Simulation summary

With HISS, we obtain for an O vacancy holding two H in amorphous In-Ga-Zn oxide (In:Ga:Zn = 3:1:1) (mean over sites) (remark: a learned potential made the glass; not checked against measurements) a reaction energy per H of filling the vacancy from H2 gas (negative if favourable) (charge 0 when empty and 0 when filled, Fermi level at the conduction band minimum) of 0.11 eV and a reaction energy per H of filling the vacancy from H2 gas (negative if favourable) (charge +2 when empty and 0 when filled, Fermi level at the conduction band minimum) of -0.04 eV.
Calculations on one H sitting in an O vacancy of amorphous In-Ga oxide having In:Ga = 3:1 (mean over 5 sampled sites with 4 In nearby) with DFT-HSE06 (remark: a learned potential made the glass; not checked against measurements) yield a reaction energy per H of filling the vacancy from H2 gas (negative if favourable) (charge 0 when empty and +1 when filled, Fermi level at the conduction band minimum) of -0.51 eV and a reaction energy per H of filling the vacancy from H2 gas (negative if favourable) (charge +2 when empty and +1 when filled, Fermi level at the conduction band minimum) of 0.08 eV.
Calculations on an O vacancy holding one H in amorphous In-Ga-Zn oxide (In:Ga:Zn = 1:1:2) (mean over sites) with HISS (remark: a learned potential made the glass; not checked against measurements) yield a reaction energy per H of filling the vacancy from H2 gas (negative if favourable) (charge 0 when empty and +1 when filled, Fermi level at the conduction band minimum) of -0.03 eV and a reaction energy per H of filling the vacancy from H2 gas (negative if favourable) (charge +2 when empty and +1 when filled, Fermi level at the conduction band minimum) of -0.97 eV.
With DFT-HSE06, we obtain for an O vacancy holding one H in amorphous In-Zn oxide (In:Zn = 1:1) (mean over 3 sites with 2 In + 1 Zn around the site) (remark: a learned potential made the glass; not checked against measurements) a reaction energy per H of filling the vacancy from H2 gas (negative if favourable) (charge 0 when empty and +1 when filled, Fermi level at the conduction band minimum) of -0.36 eV and a reaction energy per H of filling the vacancy from H2 gas (negative if favourable) (charge +2 when empty and +1 when filled, Fermi level at the conduction band minimum) of -0.32 eV.